[AM05] Nb2SeS [Cm], biaxially strained by -1% in the (001) plane: electronic DOS in a window of about ±0.4 eV centered on the Fermi energy = 0.634 states/eV per atom
[PBEsol] Ru3Pd3Al5Ge [Cmm2]: electronic DOS in a window of about ±0.4 eV centered on the Fermi energy = 0.258 states/eV per atom
[r2SCAN] Sr2ScRuO6 [P4/mmm], P4/mmm configuration, 33% heteroatomic pairs: electronic DOS in a window of about ±0.4 eV centered on the Fermi energy = 0.564 states/eV per atom, total energy with respect to the Fm-3m-ordered phase = 165.9 meV/atom
[r2SCAN] LaPdZn [Pnma]: electronic DOS in a window of about ±0.4 eV centered on the Fermi energy = 0.631 states/eV per atom
[LDA] Nb3MoSe2Te6 [P3m1], -0.5% uniaxial strain parallel to [1-100]: electronic DOS in a window of about ±0.4 eV centered on the Fermi energy = 0.677 states/eV per atom
[vdW-DF2] Mo3VS8 [Pmm2]: electronic DOS in a window of about ±0.4 eV centered on the Fermi energy = 0.344 states/eV per atom
[optB88-vdW] Zr2SeS [Ama2]: electronic DOS in a window of about ±0.4 eV centered on the Fermi energy = 0.598 states/eV per atom
[PBEsol] Sc4CSeS2 [P-1]: electronic DOS in a window of about ±0.4 eV centered on the Fermi energy = 0.321 states/eV per atom, shear modulus (VRH average) = 78.08 GPa, polycrystalline Young's modulus (Hill) = 190.3 GPa, total energy with respect to the Cmmm-ordered phase = 30.64 meV/atom, ν_VRH = 0.219, polycrystalline longitudinal sound velocity = 7.186 km/s
[r2SCAN] Ba5SrLa2In8 [I4/mmm], biaxially strained by +1% in the (100) plane: electronic DOS in a window of about ±0.4 eV centered on the Fermi energy = 0.637 states/eV per atom, total energy per atom referenced to zero strain = 1.577 meV/atom, ⟨σ∥⟩ (tension positive) = 0.703 GPa
[LDA] ScAg2O4 [I41/a] (remark: doubtful: a missing or small moment may come from starting with too little spin, or none): electronic DOS in a window of about ±0.4 eV centered on the Fermi energy = 0.509 states/eV per atom
[SOGGA] TiCr6Ge6 [P6/mmm]: electronic DOS in a window of about ±0.4 eV centered on the Fermi energy = 0.886 states/eV per atom
[MS1] PbGe8C7 [P3m1]: electronic DOS in a window of about ±0.4 eV centered on the Fermi energy = 0.203 states/eV per atom